First-principles data

Hf3Mo2Ga4 (P63/mcm) by r2SCAN => mass per unit volume 11.01 g/cc, cohesive energy (E_coh) 5.08 eV/atom, N(E_F) 0.45 per eV per atom